First-principles data

At the DFT (r2SCAN) level, Rh_Ni in LaNiO3 (space group R-3c, #167) (25% Rh doping) shows a max. atomic spin moment m_s of 1.390 Bohr magnetons.
At the DFT (LDA) level, IrCo6Ni5 (space group Immm, #71) (remark: doubtful: it includes the strain energy of another functional's geometry) shows an E_f of 0.1 eV per atom.
According to DFT-PBEsol, a (010)-oriented InGa3AlP5 surface (space group Cm, #8) (3.9 Å thin film) has an electron affinity (EA) of 3.8 eV.
According to PET-OMat-S (machine-learned potential), a neutral Bi-on-Pd antisite in PtPd3Bi8 (space group R-3) (24-atom cell, from the pure elements) has an E_form of 1.3 eV.
At the PBEsol+SOC level, Tl2MnSnCl6 (space group R-3, #148) (remark: not the ground state) shows a max. atomic spin moment m_s of 4.381 Bohr magnetons and a largest single-atom μ_orb (magnitude) of 0.004 Bohr magnetons.
According to DFT-PBEsol, a (10-10)-oriented film of Pt3GeBi5 (ca. 11 Å thick, in the ordered crystal's own setting, outermost Bi sites occupied by As) has a density of states N(E) averaged over approximately E_F ± 0.2 eV of 0.527 states/eV per atom.
At the DFT-PBEsol level, the (101) surface of RhNi2Zn3 (space group P4/mmm) (8.3 Å film) shows a density of states N(E) averaged over approximately E_F ± 0.2 eV of 0.585 states/eV per atom.
According to PBEsol+DMFT, a (110)-oriented Sc5FeZn4 surface (space group P4/mmm, #123) (6.8 Å thin film) has a largest screened d-shell local moment in the paramagnetic phase of 0.803 Bohr magnetons, an instantaneous d-shell moment (maximum over sites) of 1.894 Bohr magnetons and a quasiparticle mass renormalisation of 1.175.
At the r2SCAN+rVV10 level, TiMnTe4 (space group P-3m1, #164) shows an a-axis length of 3.830 angstrom and a cell parameter along the c axis of 12.79 angstrom.
According to DFT (r2SCAN), a (100)-oriented YCoSn surface (space group Pnma, #62) (7.2 Å thin film) has a surface energy σ of 1.4 J m-2.
At the TM level, NbMoB (space group P21/m, #11) shows a density of states N(E) averaged over approximately E_F ± 0.4 eV of 0.379 states/eV per atom.
According to hybrid DFT (HSE06), a (11-20)-oriented La2Zr3Zn2 surface (space group R3m, #160) (5.1 Å thin film) (remark: doubtful: it includes the strain energy of another functional's geometry) has a surface energy σ of 1.1 J m-2.